## TaC (Fm-3m, #225), K solute, chemical potentials bounded by the elemental phases or spontaneous vacancy formation, competing compounds not considered
r2SCAN results
remark: this method missed its lab check
Q (V_Ta mechanism, equilibrium, Ta-rich, from the most stable site): 7.98 eV
equilibrium E_a for Ta-vacancy-assisted diffusion from the ground-state site, C-rich: 7.35 eV

## amorphous phase of GeSe2, one N2 molecule, lowest-energy interstitial site of one cell, centre 3.28 Å from the nearest pristine host atom, shortest contact with the host N···Se 3.33 Å, static configuration
r2SCAN+rVV10 results
remark: a learned potential made the glass
net Bader charge on the molecule: -0.06 e
internuclear distance of the molecule's bond: 1.113 Å
largest shift in position of a host atom: 0.19 Å
strain energy of the glass network: 0.03 eV

## Cu at the coincidence-site interface joining W(001) to TiN(001), 1 solute per 0.80 nm², 8:9 surface unit cell match, twist angle 45°, TiN strain -0.2% and -0.2%
PBEsol results
remark: the same calculation in r2SCAN missed its lab check; an idealized interface, with no sites tried inside the TiN
Rice-Wang embrittlement energy per solute atom, signed negative for embrittlers and positive for cohesion enhancers, solute ending up on the TiN fracture surface: 3.20 eV

## Si (Fd-3m, #227), beryllium interstitial at the Lomer edge dislocation, Burgers vector 1/2⟨110⟩, line along ⟨110⟩, glide plane (001), core structure: 5/7 ring, one defect per 15.4 Å of line
HSE06 on r2SCAN geometries results
remark: the same calculation in r2SCAN missed its lab check; may be much too strong, as the cell's other dislocations add to the shear; the clean core has a lower form, which was corrected for; the crystal between the cell's cores is strongly sheared
defect–dislocation binding energy at midgap E_F, q = 0 at the core and q = +1 in the bulk, positive for attraction: 0.95 eV
E_b to the dislocation (q = +2, E_b > 0 attractive): 0.63 eV
E_b to the dislocation (q = +1, E_b > 0 attractive): 0.57 eV
E_b to the dislocation (q = 0, E_b > 0 attractive): 1.26 eV